| crystal | system | functional | remark | result |
|---|---|---|---|---|
| clean β-Si3N4(0001) surface | surface Si atom (bonded to 3 N, and to F of the adsorbate; 0.4 Å below the adsorbate-free surface's top heavy atom) beside intact adsorbed CF4, coverage = 0.67/nm2 | PBEsol ΔSCF on r2SCAN+rVV10 geometries | its lab check passed, but had no case like this; the surface is metastable, as it has a lower form; at best metastable, as a reacted form is lower | core-level Si 2p3/2 binding energy (from the vacuum level of the adsorbate-free surface, calibrated to one measured line) 107.48 eV; core-level Si 2p3/2 binding-energy shift (relative to the substrate's own line) 0.75 eV |
| dimerized Si(100) (2×1) with a monolayer of H, one on each dimer atom | surface Si atom (bonded to 3 Si, and to Cu of the adsorbate; 0.1 Å below the adsorbate-free surface's top heavy atom) beside the adsorbed product of the step Si-H* + Cu(acac)2 → Si-Cu(acac)* + Hacac, coverage = 0.85/nm2 | PBEsol ΔSCF on r2SCAN+rVV10 geometries | its lab check passed, but had no case like this; the product may have lower forms | core-level Si 2p3/2 binding energy (from the vacuum level of the adsorbate-free surface, calibrated to one measured line) 103.87 eV; core-level Si 2p3/2 binding-energy shift (relative to the substrate's own line) -0.12 eV |
| bare m-ZrO2(-111) surface | Si atom (bonded to 2 H and I, and to O of the surface) of intact adsorbed SiH2I2, coverage = 0.75/nm2 | PBEsol ΔSCF on r2SCAN+rVV10 geometries | its lab check passed, but had no case like this; partly dissociated, with a bond stretched by over 18%; at best metastable, as a reacted form is lower | core-level Si 2p3/2 binding energy (from the vacuum level of the adsorbate-free surface, calibrated to one measured line) 106.63 eV |
| bare (010) surface of NiSi (space group Pnma, b < a and b < c) | surface Si atom (bonded to 6 Ni, and to Nb of the adsorbate; 1.5 Å below the adsorbate-free surface's top heavy atom) beside reacted NbCl5 (split into Cl3Nb (on Ni and Si), Cl (on Si) and Cl (on Ni and Si)), coverage = 0.89/nm2 | r2SCAN ΔSCF on r2SCAN+rVV10 geometries | its lab check passed, but had no case like this; the thin slab distorts; the surface is metastable, as it has a lower form; other products may be lower | core-level Si 2p3/2 binding energy (from the Fermi level, calibrated to one measured line) 99.28 eV; core-level Si 2p3/2 binding-energy shift (relative to the substrate's own line) -0.28 eV; initial-state part of the Si 2p3/2 shift (relative to the substrate's own line) -0.30 eV; final-state (screening) part of the Si 2p3/2 shift (relative to the substrate's own line) 0.02 eV |